DFT results

Task: estimate the harmonic transition-state theory on rev-vdW-DF2 result for the bond scission of adsorbed SiI2CH3 that gives SiICH3* and I* on molybdenum (110) (remark: this method missed its lab check on barriers; the saddle is mainly another motion than the bond's breaking; a reactant or product has no intact minimum; further bonds break past the saddle).
Answer: log10 of the forward rate coefficient in s⁻¹ at 200 °C 11.8, log10 of the forward rate coefficient in s⁻¹ at 300 °C 11.9 and log10 of the forward rate coefficient in s⁻¹ at 400 °C 11.9

Task: estimate the harmonic transition-state theory on RPBE//rev-vdW-DF2 result for the reaction Ru(MeCp)* → Ru(cyclo[C(CH2)CHCHCHCH])* + H* on Ru(0001).
Answer: log10 of the forward rate coefficient in s⁻¹ at 200 °C 1.8, log10 of the forward rate coefficient in s⁻¹ at 300 °C 3.6, log10 of the forward rate coefficient in s⁻¹ at 400 °C 4.9 and lg(k_rev/s⁻¹) at 300 °C, site-normalised, unit coverages 7.7

Task: estimate the harmonic transition-state theory on rev-vdW-DF2 result for the reaction Pt(MeCp)(CH3)2* → Pt(CH3)2* + (MeCp)* on Si-terminated PtSi(011) (axes b < a < c) (remark: this method missed its lab check on barriers; the barrier may be far too high, as the path may not begin at the reactant's lowest pose).
Answer: log10 of the forward rate coefficient in s⁻¹ at 200 °C 6.2, log10 of the forward rate coefficient in s⁻¹ at 300 °C 7.4 and log10 of the forward rate coefficient in s⁻¹ at 400 °C 8.2

Task: estimate the harmonic transition-state theory on optB88-vdW//rev-vdW-DF2 result for the reaction cyclo[C(CH2CH3)CH2CH2CHCH]* → EtCpH* + H* on Ir(211) (EtCpH: 1-ethylcyclopentadiene) (remark: the same calculation in rev-vdW-DF2 missed its lab check on barriers).
Answer: log10 of the forward rate coefficient in s⁻¹ at 200 °C 10.8, log10 of the forward rate coefficient in s⁻¹ at 300 °C 11.1, log10 of the forward rate coefficient in s⁻¹ at 400 °C 11.4 and lg(k_rev/s⁻¹) at 300 °C, site-normalised, unit coverages 4.5

Task: estimate the harmonic transition-state theory on rev-vdW-DF2 result for TiBr4* → TiBr3* + Br* on Si-terminated C54-TiSi2(111) with 17.6 Ti/nm² preadsorbed (A = 1.36 nm²) (remark: this method missed its lab check on clean surfaces' barriers; the program warned about an electronic state; it may split as it lands; may be too fast, as any rise to the separated fragments isn't counted).
Answer: log10 of the forward rate coefficient in s⁻¹ at 200 °C 11.2, log10 of the forward rate coefficient in s⁻¹ at 300 °C 11.5 and log10 of the forward rate coefficient in s⁻¹ at 400 °C 11.6

Q: What does harmonic transition-state theory on RPBE//rev-vdW-DF2 give for scission of surface-bound Ti(NH2)Cl into surface-bound TiCl and NH2 on the N/Ti termination of TiN(100)?
A: The log10 of the forward rate coefficient in s⁻¹ at 200 °C is -8.5, the log10 of the forward rate coefficient in s⁻¹ at 300 °C is -4.7, the log10 of the forward rate coefficient in s⁻¹ at 400 °C is -2.1 and the lg(k_rev/s⁻¹) at 300 °C, site-normalised, unit coverages is 9.6.

Q: What does harmonic transition-state theory on RPBE//rev-vdW-DF2 give for the reaction NH* + O* → OH* + N* on Rh(211)?
A: The log₁₀(k_1/s⁻¹), forward step, per site with θ = 1 for each adsorbed reactant, T = 200 °C is 5.9, the log₁₀(k_1/s⁻¹), forward step, per site with θ = 1 for each adsorbed reactant, T = 300 °C is 7.1, the log₁₀(k_1/s⁻¹), forward step, per site with θ = 1 for each adsorbed reactant, T = 400 °C is 7.9 and the lg(k_rev/s⁻¹) at 300 °C, site-normalised, unit coverages is 4.7.

Task: estimate the harmonic transition-state theory on optB88-vdW//rev-vdW-DF2 result for surface decomposition of AlHF* to AlF* + H* on the Al termination of Al3Ti(110) (remark: the same calculation in rev-vdW-DF2 missed its lab check on barriers).
Answer: log10 of the forward rate coefficient in s⁻¹ at 200 °C 9.0, log10 of the forward rate coefficient in s⁻¹ at 300 °C 9.8, log10 of the forward rate coefficient in s⁻¹ at 400 °C 10.4 and lg(k_rev/s⁻¹) at 300 °C, site-normalised, unit coverages 11.0

Task: estimate the harmonic transition-state theory on RPBE//rev-vdW-DF2 result for the reaction MoO(NH)* → MoON* + H* on Mo/N-terminated β-Mo2N(001).
Answer: log10 of the forward rate coefficient in s⁻¹ at 200 °C -2.7, log10 of the forward rate coefficient in s⁻¹ at 300 °C 0.1, log10 of the forward rate coefficient in s⁻¹ at 400 °C 2.0 and lg(k_rev/s⁻¹) at 300 °C, site-normalised, unit coverages 5.3

Task: estimate the harmonic transition-state theory on r²SCAN+rVV10//rev-vdW-DF2 result for the reaction SiH3SiH2SiH2* → SiH2SiH2* + SiH3* on Si-terminated TiSi(210) (axes b < c < a) (remark: the same calculation in rev-vdW-DF2 missed its lab check on barriers; an adsorbate has partly split).
Answer: log10 of the forward rate coefficient in s⁻¹ at 200 °C 6.4, log10 of the forward rate coefficient in s⁻¹ at 300 °C 7.5 and log10 of the forward rate coefficient in s⁻¹ at 400 °C 8.4

Q: What does harmonic transition-state theory on r²SCAN+rVV10//rev-vdW-DF2 give for AlCl_ads → Al_ads + Cl_ads on the (111) surface of nickel (remark: the same calculation in rev-vdW-DF2 missed its lab check on barriers)?
A: The log10 of the forward rate coefficient in s⁻¹ at 200 °C is 3.5, the log10 of the forward rate coefficient in s⁻¹ at 300 °C is 5.0, the log10 of the forward rate coefficient in s⁻¹ at 400 °C is 6.2, the lg(k_rev/s⁻¹) at 300 °C, site-normalised, unit coverages is 9.7 and the log₁₀ of the surface reaction probability per collision from the gas phase at 300 °C is 0.0.

Task: estimate the harmonic transition-state theory on optB88-vdW//rev-vdW-DF2 result for the dissociation of adsorbed Ta(NH)Br4 to adsorbed TaBr4 and NH on N-terminated ε-TaN(10-11) (remark: the same calculation in rev-vdW-DF2 missed its lab check on barriers; the barrier may be too low, as DFT didn't follow the whole path).
Answer: log10 of the forward rate coefficient in s⁻¹ at 200 °C 1.6, log10 of the forward rate coefficient in s⁻¹ at 300 °C 3.5, log10 of the forward rate coefficient in s⁻¹ at 400 °C 4.8 and lg(k_rev/s⁻¹) at 300 °C, site-normalised, unit coverages -1.3